1. spinel Y2CdS4 in Fd-3m, cubic, pressurized to 1 GPa: DFT (r2SCAN) hole effective mass mh* harmonically averaged over directions 0.564 mₑ